Calculated properties

compound & system & theory & remark & result \\
\hline
O_i in amorphous InGaZnO$_4$ generated with a cooling rate of 3 K/ps & at a site where it rests at charge 0 as a peroxide ion, with O bonded to Zn at 2.08 Å, Ga at 2.20 Å, Zn at 2.21 Å, and O bonded to Ga at 1.93 Å, In at 2.20 Å & HSE06 (relaxed in HSE06) & a learned potential made the glass; not checked against measurements, and a related check on crystals missed; one site in one model; includes a lasting rearrangement of the glass & transition level below conduction band (-1/-2) 1.40 eV; transition level above valence band (0/-2) 1.48 eV; transition level above valence band (-1/-2) 1.17 eV \\
h-BN (monolayer, free-standing), defect: Nb_N & - & dielectric-dependent range-separated hybrid r2SCAN & the conduction band edge is a weakly bound state; such values missed their lab check & transition level below conduction band (+2/+1) 7.73 eV \\
H_i in amorphous Ga$_2$O$_3$ & mean over sites & DFT-HSE06 & a learned potential made the glass; not checked against measurements; the RPA puts such levels lower in energy & transition level below conduction band (+1/-1, counting only the hydride at -1) -0.17 eV \\